According to WC, PtZn7 (Fm-3m) (+1.5% biaxial strain in the (110) plane) has an electronic density of states near the Fermi level (within about 0.2 eV) of 0.249 states/eV per atom. At the LDA level, VMn2Ge (P4/mmm) (-1.2% biaxial strain in the (100) plane) shows an electronic density of states near the Fermi level (within about 0.2 eV) of 0.869 states/eV per atom, an average Fermi velocity of 2.312 10⁵ m/s, a DOS spin polarization near EF of -45.77 % and a maximum spin magnetic moment on a single atom of 0.514 μB. At the r²SCAN level, Ru7Ga3 (C2/m, No. 12) (on the lattice of Fe7Ga3) shows an electronic density of states near the Fermi level (within about 0.2 eV) of 0.993 states/eV per atom. At the SCAN level, rock-salt tantalum nitride shows an electronic density of states near the Fermi level (within about 0.2 eV) of 0.404 states/eV per atom and an average Fermi velocity of 9.907 10⁵ m/s.